DFT-r2SCAN run on Pb2TiTcO6(101) slab (C2/m, monoclinic) finished: surface energy σ = 0.86 J/m^2
DFT-r2SCAN run on Be2C(21-30) slab (P63mc, hexagonal) finished: surface energy σ = 2.01 J/m^2
DFT-PBEsol run on Zr8CoNi5Pd3Pb8(11-23) slab (R3m, rhombohedral) finished: surface energy σ = 1.78 J/m^2
DFT-r2SCAN run on Zr3Ta3Si2B (P-62m), (11-21) surface finished: surface energy σ = 2.38 J/m^2
DFT-r2SCAN run on Cu2GeTeSe2(112) slab (Imm2, orthorhombic) finished: surface energy σ = 0.40 J/m^2
r²SCAN+rVV10 run on As2TeS2 (Cm), (130) surface finished: surface energy σ = 0.34 J/m^2
DFT-r2SCAN run on alpha-LiAlO2(10-17) slab finished: surface energy σ = 1.25 J/m^2
DFT-r2SCAN run on Mg4Ni2GeO8(110) slab (I4/mmm, tetragonal) finished: surface energy σ = 1.07 J/m^2
r²SCAN+rVV10 run on Li3CuTe2 (P-4m2), (001) surface finished: surface energy σ = 0.42 J/m^2
DFT-r2SCAN run on Mn4GaGe (P-6m2), (21-30) surface finished: surface energy σ = 1.40 J/m^2
DFT-r2SCAN run on lanthanum orthoferrite (LaFeO3), (100) facet finished: surface energy σ = 1.20 J/m^2
DFT-r2SCAN run on RbCdInBi2(131) slab (Cmme, orthorhombic) finished: surface energy σ = 0.23 J/m^2
DFT-r2SCAN run on CuAl2-type FeGe2(101) slab finished: surface energy σ = 1.04 J/m^2
r²SCAN+rVV10 run on AgCu2AsS4(123) slab (I-4, tetragonal) (remark: may be polar) finished: surface energy σ = 0.52 J/m^2
r²SCAN+rVV10 run on LiGaBr4(111) slab (P21/c, monoclinic) finished: surface energy σ = 0.18 J/m^2
DFT-r2SCAN run on Li3Be2(PO4)F4(001) slab (P-4, tetragonal), terminated at a different atomic plane (remark: may be polar) finished: surface energy σ = 3.27 J/m^2
r²SCAN+rVV10 run on Cu2ZnFeAl3Te8(104) slab (P-421m, tetragonal) finished: surface energy σ = 0.53 J/m^2
DFT-r2SCAN run on PdGeF6(100) slab (Fm-3m, cubic) finished: surface energy σ = 0.38 J/m^2
DFT-r2SCAN run on Mo4Ni3Si5(001) slab (Amm2, orthorhombic), non-spin-polarized finished: surface energy σ = 1.96 J/m^2
DFT-r2SCAN run on PdAu(213) slab (I41/amd, tetragonal) finished: surface energy σ = 1.46 J/m^2
DFT-r2SCAN run on MnCo3Ga4 (P4/mmm), (111) surface finished: surface energy σ = 1.56 J/m^2
DFT-r2SCAN run on Ir2WO6(03-31) slab (P321, trigonal) (remark: may be polar) finished: surface energy σ = 1.90 J/m^2
r²SCAN+U run on BaYCuFeO5(101) slab (P4mm, tetragonal) (remark: may be polar) finished: surface energy σ = 1.43 J/m^2
DFT-r2SCAN run on V5O6(101) slab (P-1, triclinic) finished: surface energy σ = 1.69 J/m^2